A Zn atom (bonded to 4 O at 1.91 to 2.22 Å) in amorphous In-Zn mixed oxide with a molar In-to-Zn ratio of 1:2 (pristine, quenched model 7) was studied in r2SCAN with semicore states (remark: such values missed their lab check; a learned potential made the glass), where its zinc-67 quadrupolar coupling C_Q equals 24.3 MHz.
A Zn atom (bonded to 5 O; 3.83 Å from the defect) at an O vacancy (charge +2; the missing O was bonded to 1 Ga and 3 Zn; nearest metals Ga at 2.1 Å, Zn at 2.3 Å, Zn at 2.4 Å, Zn at 2.5 Å and Zn at 3.2 Å) in amorphous Ga-Zn mixed oxide with a molar Ga-to-Zn ratio of 1:2 was studied in HSE06 on r2SCAN geometries (remark: such values missed their lab check; a learned potential made the glass), where its zinc-67 quadrupolar coupling C_Q equals -25.2 MHz.
Within r2SCAN, a Zn atom (bonded to 4 O and 1 H; to 4 O without the defect; 1.74 Å from the defect) at an O vacancy with one H 2.2 Å away (charge -1; as H on metal; the missing O was bonded to 1 In and 3 Zn; the metals nearest to the vacant site are Zn at 1.6 Å, In at 1.9 Å, Zn at 2.1 Å, Zn at 2.2 Å and Zn at 3.2 Å) in amorphous In-Zn mixed oxide with a molar In-to-Zn ratio of 1:3 (remark: such values missed their lab check; a learned potential made the glass; the structure isn't a minimum in HSE06; it may ionize in a larger cell; metals trap two of the electrons, and in HSE06 such forms are almost never as stable as charge +1) is found to have a zinc-67 quadrupolar coupling C_Q of 16.5 MHz and an EFG asymmetry parameter η of 0.38.
Within r2SCAN, a Zn atom (bonded to 4 O; 3.97 Å from the defect) at an O vacancy holding one H (charge -1; as H on metal; the missing O was bonded to 2 Ga and 1 Zn; nearest metals Ga at 1.4 Å, Ga at 1.6 Å, Zn at 1.7 Å, Zn at 3.2 Å and Zn at 3.3 Å) in amorphous Ga-Zn mixed oxide with a molar Ga-to-Zn ratio of 1:5 (remark: such values missed their lab check; a learned potential made the glass; it may ionize in a larger cell; metals trap two of the electrons, and in HSE06 such forms are almost never as stable as charge +1) is found to have a zinc-67 quadrupolar coupling C_Q of 20.1 MHz and an EFG asymmetry parameter η of 0.59.
Within LAK on r2SCAN geometries, a Zn atom (bonded to 5 O at 1.99 to 2.14 Å) in amorphous In-Zn mixed oxide with a molar In-to-Zn ratio of 1:5 (pristine, quenched model 4) (remark: such values missed their lab check; a learned potential made the glass) is found to have a zinc-67 quadrupolar coupling C_Q of -9.2 MHz.
A Zn atom (bonded to 4 O; 3.88 Å from the defect) at interstitial H (charge -1; as a hydroxyl; nearest metals Zn at 2.3 Å, Zn at 2.7 Å, Zn at 2.7 Å, Ga at 2.8 Å and In at 2.8 Å) in amorphous phase of In-Ga-Zn-O with 1:1:4 cation stoichiometry was studied in HSE06 on r2SCAN geometries (remark: such values missed their lab check; a learned potential made the glass; metals trap two of the electrons, and in HSE06 such forms are almost never as stable as charge +1; includes a lasting rearrangement of the glass), where its zinc-67 quadrupolar coupling C_Q equals 22.0 MHz.
Within r2SCAN, a Zn atom (bonded to 4 O; 2.62 Å from the defect) at interstitial H (charge +1; as a hydroxyl; nearest metals Zn at 2.5 Å, Zn at 2.6 Å, Zn at 2.6 Å, In at 2.6 Å and In at 2.8 Å) in amorphous In-Zn mixed oxide with a molar In-to-Zn ratio of 1:1 (remark: such values missed their lab check; a learned potential made the glass) is found to have a zinc-67 quadrupolar coupling C_Q of 24.9 MHz and an EFG asymmetry parameter η of 0.41.
Within LAK on r2SCAN geometries, a Zn atom (with a share of the trapped electrons; neighbours O at 1.94, 2.01 and 2.02 Å; nearest metal Ga at 2.44 Å; 1.58 Å from the defect) at an O vacancy holding one H (charge -1; as H on metal; the missing O was bonded to 2 In and 1 Ga; nearest metals Zn at 1.6 Å, Ga at 1.7 Å, In at 2.3 Å, In at 2.5 Å and In at 3.7 Å) in amorphous phase of In-Ga-Zn-O with 1:2:1 cation stoichiometry (remark: such values missed their lab check; a learned potential made the glass; metals trap two of the electrons, and in HSE06 such forms are almost never as stable as charge +1; the sign means little, as η is near 1) is found to have a zinc-67 quadrupolar coupling C_Q of 19.0 MHz and an EFG asymmetry parameter η of 0.90.
A Zn atom (bonded to 4 O; 3.14 Å from the defect) at interstitial H (charge -1; as H on metal; nearest metals Ga at 1.5 Å, Ga at 2.6 Å, Ga at 2.8 Å, Ga at 3.1 Å and Zn at 3.1 Å) in amorphous Ga-Zn mixed oxide with a molar Ga-to-Zn ratio of 2:1 was studied in r2SCAN (remark: such values missed their lab check; a learned potential made the glass; usually not the lowest form at this charge; includes a lasting rearrangement of the glass; the sign means little, as η is near 1), where its zinc-67 quadrupolar coupling C_Q equals -15.8 MHz and its EFG asymmetry parameter η equals 0.99.
A Zn atom (bonded to 4 O at 1.96 to 2.05 Å) in amorphous Ga-Zn mixed oxide with a molar Ga-to-Zn ratio of 1:1 (pristine, quenched model 5) was studied in r2SCAN with semicore states (remark: such values missed their lab check; a learned potential made the glass), where its zinc-67 quadrupolar coupling C_Q equals -14.6 MHz.
A Zn atom (bonded to 5 O; 2.28 Å from the defect) at an O vacancy (charge +2; the missing O was bonded to 1 In, 1 Ga and 2 Zn; nearest metals Ga at 2.3 Å, Zn at 2.3 Å, Zn at 2.5 Å, In at 2.6 Å and Zn at 3.1 Å) in amorphous phase of In-Ga-Zn-O with 3:2:1 cation stoichiometry was studied in HSE06 on r2SCAN geometries (remark: such values missed their lab check; a learned potential made the glass), where its zinc-67 quadrupolar coupling C_Q equals 21.2 MHz.
A Zn atom (bonded to 4 O and 1 H; to 4 O without the defect; 1.81 Å from the defect) at an O vacancy holding two H (charge 0; as two H on metals; the missing O was bonded to 3 In and 1 Ga; nearest metals Ga at 1.9 Å, In at 2.3 Å, In at 2.4 Å, In at 2.8 Å and Zn at 3.3 Å) in low-density a-InGaZnO4 (ρ = 5.53 g/cm³) was studied in r2SCAN (remark: such values missed their lab check; a learned potential made the glass; includes a lasting rearrangement of the glass; the sign means little, as η is near 1), where its zinc-67 quadrupolar coupling C_Q equals -6.9 MHz and its EFG asymmetry parameter η equals 0.98.